SevenNet-0 (machine-learned potential) predicts that a tin dopant on an aluminum site (SnAl) (site 1 of 2) in GaAl4As3Sb2 [I-4m2] (1/20 substitution) has a ΔE_sub of 0.72 eV.
HSE06 predicts that the Pd5Au2Te(100) surface [I4/mmm] (film thickness 4.1 Å) has an electronic density of states near the Fermi level (within about 0.2 eV) of 0.393 states/eV per atom.